Simulation summary

## HfO2/SiO2 gate stack on Si(001), O atom (bonded to 1 Si at 1.60 Å and 1 Hf at 2.01 Å with an angle of 129°; 1.9 Å from the defect's centre; 1.0 Å into the amorphous HfO2 from the SiO2/HfO2 interface nearest the channel's upper face) at an O vacancy (charge +2; 2.7 Å into the amorphous HfO2 from the SiO2/HfO2 interface nearest the channel's upper face) in a stack
HSE results
remark: one small model of the interface
intrinsic-atomic-orbital (IAO) charge of O (ground state): -0.87 e